DFT results

Calculations on the aqueous conversion of [Pb(C3H4N2)(OH)(H2O)2]⁺ (distorted seesaw, singlet, ligand bound by 1 ring N, protonated at ring N) to [Pb(C3H4N2)(OH)(H2O)]⁺ (trigonal pyramidal, singlet, ligand bound by 1 ring N, protonated at ring N) (balanced by liquid water; ligand, in any protonation state: pyrazole) with ωB97M-V/SMD//B3LYP-D4 with no outer waters (remark: not checked against measurements) yield a ΔG°(25 °C) of -3.7 kJ mol⁻¹.
Calculations on the aqueous conversion of [Ru(C4H5NO4)(H2O)3]⁺ (octahedral, doublet, ligand bound by 1 amine N and 2 carboxyl O) to [Ru(C4H6NO4)(OH)(H2O)3]⁺ (octahedral, doublet, ligand bound by 1 amine N and 1 carboxyl O, protonated at carboxyl O) (balanced by liquid water; ligand, in any protonation state: L-aspartate) with PBE0-D3(BJ)/SMD//B3LYP-D4 with no outer waters (remark: not checked against measurements) yield a ΔG°(25 °C) of 27.4 kJ mol⁻¹.
Calculations on the aqueous conversion of [Ni(C6H4O2)(H2O)4] (octahedral, triplet, ligand bound by 2 phenolic O) to [Ni(C6H4O2)(H2O)3] (square pyramidal, triplet, ligand bound by 2 phenolic O) (balanced by liquid water; ligand, in any protonation state: catecholate) with PBE0-D3(BJ)/SMD//B3LYP-D4 with no outer waters (remark: not checked against measurements; a structure keeps a stray imaginary mode) yield a ΔG°(25 °C) of 9.3 kJ mol⁻¹.
Calculations on the aqueous conversion of [In(C2O4)(H2O)4]⁺ (octahedral, singlet, ligand bound by 2 carboxyl O) to [In(C2O4)(H2O)5]⁺ (capped trigonal prismatic, singlet, ligand bound by 2 carboxyl O) (balanced by liquid water; ligand, in any protonation state: oxalate) with ωB97M-V/SMD//B3LYP-D4 with no outer waters (remark: not checked against measurements) yield a ΔG°(25 °C) of 8.7 kJ mol⁻¹.
Calculations on the aqueous conversion of [Bi(OH)(H2O)5]²⁺ (pentagonal pyramidal, singlet) to [Bi(OH)(H2O)4]²⁺ (square pyramidal, singlet) (balanced by liquid water) with LC-ωPBE-D3(BJ)/SMD//B3LYP-D4 with no outer waters (remark: not checked against measurements) yield a ΔG°(25 °C) of 0.1 kJ mol⁻¹.
With ωB97M-V/SMD//B3LYP-D4 with no outer waters, we obtain for the aqueous conversion of [Ce(HSO4)(H2O)7]²⁺ (square antiprismatic, doublet, ligand bound by 1 sulfuryl O, protonated at sulfuryl O) to [Ce(HSO4)(H2O)7]²⁺ (capped square antiprismatic, doublet, ligand bound by 2 sulfuryl O, protonated at sulfuryl O) (ligand, in any protonation state: sulfate) (remark: not checked against measurements) a ΔG°(25 °C) of 3.3 kJ mol⁻¹.
With r²SCAN-D4/SMD//B3LYP-D4 with no outer waters, we obtain for the aqueous conversion of [Co(C3H4N2)(OH)(H2O)4]⁺ (octahedral, quartet, ligand bound by 1 ring N, protonated at ring N) to [Co(C3H4N2)(OH)(H2O)3]⁺ (trigonal bipyramidal, quartet, ligand bound by 1 ring N, protonated at ring N) (balanced by liquid water; ligand, in any protonation state: imidazole) (remark: not checked against measurements) a ΔG°(25 °C) of 3.8 kJ mol⁻¹.
Calculations on the aqueous conversion of [TaF3(OH)2(H2O)] (octahedral, singlet) to [TaOF3(H2O)2] (octahedral, singlet) (balanced by liquid water) with LC-ωPBE-D3(BJ)/SMD//B3LYP-D4 with no outer waters (remark: not checked against measurements) yield a ΔG°(25 °C) of 6.6 kJ mol⁻¹.
Calculations on the aqueous conversion of [Cu(C5H7O2)(H2O)] (distorted T-shaped, singlet, ligand bound by 2 carbonyl O) to [Cu(C5H7O2)(H2O)2] (T-shaped, singlet, ligand bound by 1 C) (balanced by liquid water; ligand, in any protonation state: acetylacetonate) with PBE0-D3(BJ)/SMD//B3LYP-D4 with no outer waters (remark: not checked against measurements) yield a ΔG°(25 °C) of 21.0 kJ mol⁻¹.
Calculations on the aqueous conversion of [Ru(N2H4)(H2O)5]³⁺ (octahedral, doublet, ligand bound by 1 amine N) to [Ru(N2H5)(OH)(H2O)4]³⁺ (octahedral, doublet, ligand bound by 1 amine N, protonated at amine N) (balanced by liquid water; ligand, in any protonation state: hydrazine) with PBE0-D3(BJ)/SMD//B3LYP-D4 with no outer waters (remark: not checked against measurements) yield a ΔG°(25 °C) of -9.7 kJ mol⁻¹.
Calculations on the aqueous conversion of [ZnCl2(OH)(H2O)]⁻ (tetrahedral, singlet) to [ZnCl2(OH)]⁻ (trigonal planar, singlet) (balanced by liquid water) with r²SCAN-D4/SMD//B3LYP-D4 with no outer waters (remark: not checked against measurements) yield a ΔG°(25 °C) of 16.8 kJ mol⁻¹.
With ωB97M-V/SMD//B3LYP-D4 with no outer waters, we obtain for the aqueous conversion of [SiF(OH)4]⁻ (trigonal bipyramidal, singlet) to [SiOF(OH)2]⁻ (tetrahedral, singlet) (balanced by liquid water) (remark: not checked against measurements) a ΔG°(25 °C) of 5.1 kJ mol⁻¹.